| Compound | Symmetry | Case | Method | Remark | Result |
|---|---|---|---|---|---|
| W at the Σ5 (210)[001] symmetric tilt grain boundary in bcc Mo | - | number of solute atoms per unit GB area = 1.13 nm⁻² | r²SCAN | this method missed its lab check; the solute's site lies off the boundary plane | ΔE_seg of the lowest-energy segregation site vs. the most stable bulk Mo site (negative = favourable) -0.01 eV |
| amorphous InGaZnO4 | - | O atom (bonded to 3 Ga; 2.65 Å from the defect) at an O vacancy (charge +2; the missing O was bonded to 2 Ga and 1 Zn; nearest metals Zn at 1.6 Å, Ga at 2.3 Å, Ga at 2.3 Å, Ga at 2.6 Å and Ga at 3.2 Å) | HSE06 on r2SCAN geometries | such values missed their lab check; a learned potential made the glass | ¹⁷O quadrupole coupling constant (C_Q) 4.84 MHz |
| bare Ir(111) | - | O atom (bonded to C and Si, and to Ir of the surface; one of 2 alike) of intact adsorbed Si(OEt)4, coverage 0.98 per nm² | PBEsol ΔSCF on r2SCAN+rVV10 geometries | not checked against measurements | core-level O 1s binding-energy shift (relative to O bonded to C and Si in gaseous Si(OEt)4, after adding the adsorbate-free surface's work function) 0.25 eV |
| monoclinic zirconium oxide | P21/c | Sr_Zr, charge -2, atom: O with 2 Zr at 1.95 to 2.06 Å and 1 Sr at 2.30 Å, 2.3 Å from the defect | r²SCAN | - | ground-state Bader charge of O -1.28 e; defect-induced change in the Bader charge on oxygen 0.02 e |
| H_i near the o-Hf0.5Zr0.5O2(100)/a-SiO2 interface | - | depth of 2.7 Å in amorphous SiO2 from interface 2, 1 O neighbor(s) in charge state +1, 1 Si and 1 Zr neighbor(s) in charge state -1 | r²SCAN | one site in one model; its depth differs with its charge; the same calculation in HSE06 missed its lab check | ε(+1/-1) above the valence band of orthorhombic-phase Hf0.5Zr0.5O2 3.61 eV |
| reaction AlH2(EtCp)* → AlH(EtCp)* + H* on Al-terminated RuAl(100) | - | - | r2SCAN+rVV10//rev-vdW-DF2 | the same calculation in rev-vdW-DF2 missed its lab check | forward barrier Ea,fwd, referenced to the adsorbed reactant 1.29 eV; transition-state energy referenced to the vapor-phase reactant -1.56 eV |
| amorphous oxide with a metal composition of In:Ga:Zn = 1:3:6 | - | Zn atom (with a share of the trapped electrons; neighbours O at 1.98, 2.04 and 2.08 Å; nearest metal Zn at 2.71 Å; 1.64 Å from the defect) at an O vacancy (charge 0; the missing O was bonded to 1 In and 2 Zn; nearest metals Zn at 1.6 Å, Zn at 1.7 Å, In at 1.9 Å, Zn at 3.0 Å and Zn at 3.0 Å) | LAK ΔSCF on r2SCAN geometries | not checked against measurements; a learned potential made the glass | Zn 2p chemical shift in binding energy, referenced to the average of all Zn sites in the defect-free film 0.30 eV |
| gas-phase dissociative electron attachment e⁻ + InCl3(NMe3) → InCl3⁻ + NMe3 | - | - | r2SCAN-D4//ωB97X-D3(BJ) | not checked against measurements | thermochemical reaction threshold ΔE(0 K) -0.99 eV |
| bare monoclinic HfO2(-111) | - | reaction Hf* + H(Me2amd)(g) → Hf(Me2amd)* + H* (on O) (Me2amd = N,N'-dimethylacetamidinate) at a top Hf atom (originally bonded to 6 O), 1.31 nm² cell | ωB97M-V//r2SCAN+rVV10 | not checked against measurements | reaction energy ΔE for taking up the ligand -2.41 eV |
| zinc-blende InAs | F-43m | Mg on In's site, charge -1, no free-carrier scattering, 1e20 defects/cm³ | HSE06 (partly with r2SCAN force constants) + T-matrix and Boltzmann transport | the same calculation in r2SCAN missed its lab check on dopants that give free carriers; the defect's scattering is probably a little low; the change in the bonds probably reaches beyond the atoms calculated | mean phonon relaxation rate due to defect scattering at 0.5 THz 0.057 ns⁻¹; mean phonon relaxation rate due to defect scattering at 1 THz 1.3 ns⁻¹; mean phonon relaxation rate due to defect scattering at 1.5 THz 14 ns⁻¹; mean phonon relaxation rate due to defect scattering at 2 THz 46 ns⁻¹ |
| amorphous In-Ga-Zn oxide (In:Ga:Zn = 3:1:1) | - | Zn atom (bonded to 5 O; 3.75 Å from the defect) at an O vacancy holding one H (charge +1; as H on metal; the missing O was bonded to 2 In and 1 Zn; nearest metals In at 1.9 Å, In at 2.2 Å, Zn at 3.0 Å, Ga at 3.2 Å and In at 3.7 Å) | r²SCAN | not checked against measurements; a learned potential made the glass; includes a lasting rearrangement of the glass; without the cell's charged background, about 0.2 eV higher per unit of positive charge; with the core hole its sign may differ | Zn 1s binding energy shift in the initial-state approximation, relative to the Zn mean in the pristine film 0.02 eV; Zn 1s BE shift (initial state only, same atom, defective minus pristine) -0.11 eV |
| HCl-treated ZnO(10-10) (wurtzite, bare before treatment, 0.7 molecules adsorbed per nm²) | - | 1.34 nm² surface cell | r2SCAN+rVV10 | - | avg. Bader partial charge prior to modification, surface O binding 1 added H -1.24 e; mean Bader charge of surface O bonded to 1 added H, after modification -1.25 e; mean d(O–Zn) of intact back bonds, pre-modification, surface O receiving 1 added H 1.884 Å; mean interatomic distance along intact O–Zn back bonds in the modified surface, for surface O binding 1 added H 2.043 Å |